Calculated properties

Q: What does PBEsol + Landauer transport give for the fcc Rh(111) / 1 atomic plane of bcc W(110) / fcc Rh(111) junction (stack listed bottom to top, 6:5:6 surface unit cells, maximum strain 2.6%, twist between close-packed rows of successive crystals 19° then 19°, leads twinned) (remark: the same calculation in r2SCAN missed its lab check on sharp joins of pure metals; an idealized interface; a layer is distorted or partly rebuilt)?
A: The area-specific resistance is 0.925 fΩ m², the mean reflection coefficient for electrons is 67.2 % and the areal Landauer conductance is 0.7266 ×10¹⁵ S/m².

Q: What does HSE06+rVV10 on r2SCAN+rVV10 geometries give for Re single atom + V_S(top) + V_S(bottom), nearest pair, in free-standing 1T-SnS2 monolayer (remark: the same calculation in r2SCAN+rVV10 missed its lab check)?
A: The ΔE_min (ref. adatom on pristine sheet) is -2.08 eV.

Task: estimate the rev-vdW-DF2 result for the reaction HN(CH3)2* → CH3NHCH2* + H* on Al/Co-terminated CoAl(110) (remark: not checked against measurements).
Answer: ΔE of reaction with adsorbates at infinite separation -0.37 eV

Task: estimate the r2SCAN result for C on Al's site in α-AlF3 (R-3c).
Answer: closest carbon–fluorine distance, charge state -2 1.27 angstrom, distance of the C atom from the lattice site, charge -2 1.58 angstrom, closest carbon–fluorine distance, charge state -3 1.36 angstrom and distance of the C atom from the lattice site, charge -3 1.80 angstrom